ZnTe (F-43m) with Sb on 6.25% of the Te sites (1.1×10²¹ cm⁻³), periodic array of neutral dopants, at the undoped r2SCAN+rVV10 lattice, no spin-orbit coupling / TASK on r2SCAN geometries (remark: the same calculation in HSE06 missed its lab check) / rise of the absorption edge (undoped host with as many holes in rigid bands): 0.452 eV / optical effective mass (undoped host with as many holes in rigid bands): 0.537 m_e / unscreened plasma energy (undoped host with as many holes in rigid bands): 1.69 eV